Task: estimate the LAK on r²SCAN geometries result for an O atom (bonded to 2 In, 1 Ga and 1 Zn; 2.53 Å from the defect) at an O vacancy holding one H (charge -1; as H on metal; the missing O was bonded to 2 Ga and 1 Zn; nearest metals Ga at 1.6 Å, Zn at 1.7 Å, Ga at 2.1 Å, Ga at 3.1 Å and Zn at 3.5 Å) in amorphous InGaZnO4 (cooled at 3 K/ps) (remark: such values missed their lab check; a learned potential made the glass; it may ionize in a larger cell; metals trap two of the electrons, and in HSE06 such forms are almost never as stable as charge +1; the sign means little, as η is near 1).
Answer: quadrupole coupling C_Q of ¹⁷O -1.57 MHz